First-principles data

Crystal; System; Method; La Bader charge [e]; Σq_Bader over the ligands [e]; Outward displacement of the La atom [Å]; Minimum bond length of the La atom to the surface [Å]; Number of bonds still linking the La atom to the surface
LaF3(0001) slab; top La atom (originally bonded to 9 F) carrying 3 OiPr (the surface has 3 F fewer), surface area of 1.33 nm² per cell; r2SCAN+rVV10; 2.35; -2.16; 0.07; 2.46; 6